Calculated properties

crystal, space group, theory, heat of formation [eV atom⁻¹], measured
epsilon-FeO(OH), -, r²SCAN+rVV10, -1.5, "FeO(OH) (goethite (α), Pnma): formation enthalpy = -559.3 kJ/mol (298 K)"
ThTl3, #221, r²SCAN, -0.2, -
Rb2GaAlF6, Fm-3m, r²SCAN, -3.1, -
KMgRhF6, #33, rev-vdW-DF2, -2.6, -